Calculated properties

crystal  symmetry  case  functional  maximum atomic moment m_max within PBEsol+U+V [μ_B]
Sr₂V₃O₉  Cc  element: V  PBEsol+U+V (U and V by linear response)  0.73